With r2SCAN+rVV10, we obtain for K2HfP2O8 [P-3] a magnetic moment of 0.0 μB/atom.